| compound | space group | case | theory | remark | result |
|---|---|---|---|---|---|
| MgO | Fm-3m | Na on Mg's site next to a vacancy of O, charge +1, atom: Mg with 5 O at 1.96 to 2.07 Å, 2.3 Å from the defect | r2SCAN ΔSCF | such values missed their lab check, which had only other elements; the frozen core may make Mg's shifts 10 to 20% too large | Mg 2p core-level shift (CLS) referenced to the ideal bulk crystal 0.75 eV; Mg 2p initial-state CLS vs. defect-free bulk 0.79 eV; final-state contribution to the Mg 2p core-level shift relative to the perfect crystal -0.04 eV |
| zinc blende gallium(III) arsenide | - | Mg_Ga–Te_As pair, charge 0, atom: Mg with 3 As at 2.51 Å and 1 Te at 2.75 Å, part of the defect | r2SCAN ΔSCF | such values missed their lab check, which had only other elements; one k-point can split like atoms by about 0.3 eV; the frozen core may make Mg's shifts 10 to 20% too large | Mg 2p core-level binding energy shift relative to substitutional Mg on the Ga site in charge state -1 0.48 eV; initial-state contribution to the Mg 2p core-level shift relative to substitutional Mg on the Ga site in charge state -1 0.47 eV; final-state contribution to the Mg 2p core-level shift relative to Mg on the Ga site in charge state -1 0.01 eV |
| cubic scandium(III) oxide | Ia-3 | Mg_Sc–Zr_Sc pair, charge 0, on the Sc site with 6 O at 2.12 Å and the Sc site with 6 O at 2.08 to 2.16 Å, atom: Mg with 6 O at 2.09 to 2.17 Å, part of the defect | HSE06 ΔSCF on r2SCAN geometries | such values missed their lab check, which had only other elements; the frozen core may make Mg's shifts 10 to 20% too large | Mg 2p core-level binding energy shift relative to substitutional Mg on the Sc site in charge state -1 0.34 eV |
| zinc-blende InP | F-43m | Be on In's site next to Mg on In's site, charge 0, atom: Mg with 3 P at 2.45 to 2.48 Å, part of the defect | HSE06 ΔSCF on r2SCAN geometries | such values missed their lab check, which had only other elements; one k-point can split like atoms by about 0.3 eV; the frozen core may make Mg's shifts 10 to 20% too large | Mg 2p core-level binding energy shift relative to substitutional Mg on the In site in charge state -1 1.02 eV |
| 4H-silicon carbide | P6_3mc | F_C–Mg_Si pair, 4H polytype, charge -1, on the C site with 4 Si at 1.89 Å and the Si site with 4 C at 1.89 to 1.90 Å, atom: Mg with 1 F at 1.90 Å and 3 C at 2.06 Å, part of the defect | PBEsol ΔSCF on r2SCAN geometries | such values missed their lab check, which had only other elements; the frozen core may make Mg's shifts 10 to 20% too large | Mg 2p core-level binding energy shift relative to substitutional Mg on the Si site in charge state -2 1.13 eV |
| BN | F-43m | C on B's site next to Mg on B's site, charge -2, atom: Mg with 4 N at 1.81 to 1.85 Å, part of the defect | PBEsol ΔSCF on r2SCAN geometries | such values missed their lab check, which had only other elements; the frozen core may make Mg's shifts 10 to 20% too large | Mg 2p core-level binding energy shift relative to substitutional Mg on the B site in charge state -1 -0.29 eV |
| monoclinic gallia | - | Mg_Ga–S_O pair, charge +1, on the Ga site with 6 O at 1.94 to 2.07 Å and the O site with 3 Ga at 1.84 to 1.94 Å, atom: Mg with 5 O at 1.97 to 2.11 Å and 1 S at 2.68 Å, part of the defect | HSE06 ΔSCF on r2SCAN geometries | such values missed their lab check, which had only other elements; the frozen core may make Mg's shifts 10 to 20% too large | Mg 2p core-level binding energy shift relative to substitutional Mg on the Ga site in charge state -1 1.04 eV |
| diamond (carbon) | - | Mg_C–Si_C pair, charge 0, atom: Mg with 9 C at 1.82 to 2.11 Å and 1 Si at 2.20 Å, part of the defect | PBEsol ΔSCF on r2SCAN geometries | such values missed their lab check, which had only other elements; one k-point can split like atoms by about 0.3 eV; the frozen core may make Mg's shifts 10 to 20% too large | Mg 2p core-level binding energy shift relative to substitutional Mg on the C site in charge state -2 4.62 eV |
| rhombohedral lanthanum aluminum oxide | - | Mg_Al–V_O pair, charge +1, atom: Mg with 5 O at 1.90 to 1.97 Å, part of the defect | HSE06 ΔSCF on r2SCAN geometries | such values missed their lab check, which had only other elements; the frozen core may make Mg's shifts 10 to 20% too large | Mg 2p core-level binding energy shift relative to substitutional Mg on the Al site in charge state -1 0.67 eV |